r2SCAN+rVV10 predicts that a free-standing (101) film of 7 cation layers cut from non-polar orthorhombic (Pbcn) ZrO2 (indexed on a 5.0 × 5.6 × 5.2 Å cell, bare) (remark: not checked against measurements; the Pbcn crystal isn't quite a minimum) has an effective CN in cation plane 7, counted from the surface of higher vacuum energy of 5.2.
r2SCAN+rVV10 gives NH2 adsorbed on amorphous SiO2 with 4.1 Si-CH3 per nm² (coverage 0.69 per nm², intact) (remark: one small patch, and a learned potential made the glass) a surface deformation energy of 0.01 eV, a deformation energy of the adsorbate of 0.01 eV, a ΔE_int of the deformed adsorbate and slab of -0.38 eV, a nonlocal vdW term of the adsorption energy of -0.14 eV, a change in vibrational zero-point energy (ZPE) due to adsorption of 0.05 eV and a maximum adsorbate vibrational wavenumber (harmonic approximation) of 3447 cm-1.
PBEsol + Boltzmann transport with a constant mean free path predicts that A15 triniobium aluminide (r2SCAN-optimized geometry) (remark: the same calculation in r2SCAN missed its lab check; the lattice has imaginary phonons at 295 K in one or more functionals) has a nH(295 K) from the magnitude of the mean Hall coefficient of 3.59 ×10²² cm⁻³ and a Hall mobility at 295 K divided by the mean free path in nm of 2.30 cm²/Vs.
transition-state theory on rev-vdW-DF2//r2SCAN+rVV10 predicts that the reaction MoO2Cl2 → MoO2Cl* + Cl* at a full inhibitor layer of acetylacetone (enol) (bound by Hacac → C5H7O2* + ½ H2; 3.3 per nm²), less one molecule per cell, on Mo (110), bare (A = 1.54 nm², P = 10 Pa) (remark: not checked against measurements; from a constrained structure, not a true saddle; its electronic state is in doubt; with estimated vibrations) has a lg(k/s⁻¹) for the reaction starting from the adsorbed state, 400 °C of 8.2.
ωB97M-V/C-PCM//B3LYP-D4 gives the reaction HF + [BF2(OH)2]⁻ → H2O + [BF3(OH)]⁻ in aqueous solution (un-ionized molecules at 1 M in pure water, without explicit solvation) (remark: ωB97M-V favors borates' fluorination far too much, to judge by measurements) a reaction free energy at 25 °C of -53.0 kJ mol⁻¹.
HSE06 gives V_O defect in amorphous InGaZnO4 with a low density of 4.75 g/cm³ (site average, EF at the conduction-band edge, referenced to ½O2) (remark: a learned potential made the glass; not checked against measurements) an energy required to form the defect in charge state +2 of 4.16 eV and an energy required to form the defect in charge state 0 of 3.25 eV.
r2SCAN+rVV10 gives the etch reaction 1/2 Al2O3(s) + 3 HCl(g) + 2 NH3(g) → AlCl3(NH3)2(g) + 1.5 H2O(g) of bulk crystalline Al2O3 [R-3c] a ΔE_overall per atom removed of -1.17 eV.
transition-state theory on rev-vdW-DF2//r2SCAN+rVV10 predicts that the reaction iPrOH → C3H7O* + H* (by C-H scission; iPrOH = isopropanol) on Ru (0001), bare (A = 1.01 nm², P = 10 Pa) (remark: this method missed its lab check on sticking probabilities) has an Arrhenius parameter Ea for the rate constant from the adsorbed state at 250 °C of 0.49 eV, a lg(k/s⁻¹) for the reaction starting from the adsorbed state, 250 °C of 7.4, a log10 of the reverse rate constant in s⁻¹ at 250 °C of 5.2 and a base-10 logarithm of the reactive sticking coefficient, 250 °C of -1.4.
r2SCAN+rVV10 gives the reaction Hf* + 4 F* + CH4(g) → Hf vacancy + HfF3(CH3)(g) + HF(g) at a top Hf atom (originally bonded to 5 F and 1 O) on amorphous HfO2 with 6.7×10¹⁴ F atoms/cm² (1.19 nm^2 surface supercell) (remark: this method missed its lab check on which materials etch; one patch of a glass that a learned potential made; the surface is metastable, as it has a lower form) a ΔE_overall per atom removed of 6.59 eV.
rev-vdW-DF2 gives C2H2* on Ni/Si-terminated NiSi(111) with Si* preadsorbed at 13.0 nm⁻² (cell cross-section 1.16 nm^2) a net charge of the adsorbed species by Bader analysis of -2.50 e, an adsorption-induced work function shift Δφ of -0.21 eV and a wavenumber of the stiffest harmonic adsorbate mode of 2965 cm-1.
PBE0-D3(BJ) on r2SCAN+rVV10 geometries predicts that the reaction Si-C + HF → Si-F + H-C of one molecule with one Si-C bond in a-SiCN:H with 21 at.% H (modeled as Si46N32C26H28) (at a representative 1.91 Å Si–C bond, with the attacked Si coordinated by 2 N and 2 C, and the leaving C by 4 Si at 98°, 118° and 137° to that bond) (remark: not checked against measurements; the glass is a bond-switching model; this glass's gap and easiest reactions may be those of defects) has an E(pre-reaction complex) − E(empty glass) − E(free molecule) of 0.28 eV.
r2SCAN + defect scattering theory gives a Ru substitutional (Ru_Ag) in silver [Fm-3m, cubic] (remark: it's magnetic in only some functionals) a specific residual resistivity (dilute limit) of 5.68 μΩ cm per at.%.
r2SCAN on r2SCAN+rVV10 geometries predicts that fluorinated cubic Y2O3(111) (bixbyite structure, θ_F = 9.3 nm⁻²) (remark: one of several forms of this termination) has a high-frequency relative permittivity in the thickness direction at mid-thickness of a thin slab of 3.9.
HSE06-D3(BJ)//r2SCAN+rVV10 predicts that the reaction O-H* + MoCl5 → O-MoCl4* + HCl at a full inhibitor layer of butylphosphonic acid (bound by BuPO3H2 + OH* → PC4H10O3* + H2O; 4.7 per nm²), less one molecule per cell, on amorphous Ta2O5 with 4.7 OH per nm² (1.27 nm² cell) (remark: not checked against measurements; one patch of a glass that a learned potential made; other bonds change too; the reference layer relaxed to a lower form; the separated products may be too high; the slab has a lower form) has an energy of the separated products relative to the separated reactants of -0.05 eV.
HISS predicts that an interstitial H atom near the interface of a HfO2 layer on Si(001) (0.6 Å into the Si from interface 1, the upper (001) face of Si against HfO2, bonded to 1 O at charge +1, bonded to 1 Hf + 1 Si at charge -1, Fermi level at the VBM of Si, against H2 molecules) (remark: one site in one model; not checked against measurements) has a formation energy of the 0 charge state of 1.20 eV and a formation energy of the -1 charge state of 1.96 eV.
scalar-relativistic PBE0 predicts that an isolated pair of neutral Ne and Fe atoms (lowest electronic state found, relative to the separate atoms) (remark: not checked against measurements) has an interatomic potential energy U(r) at r = 0.15 Å of 9012.9 eV, an interatomic potential energy U(r) at r = 0.2 Å of 5119.4 eV, an interatomic potential energy U(r) at r = 0.25 Å of 3196.7 eV, an interatomic potential energy U(r) at r = 0.3 Å of 2151.3 eV, an interatomic potential energy U(r) at r = 0.35 Å of 1498.4 eV and an interatomic potential energy U(r) at r = 0.4 Å of 1029.1 eV.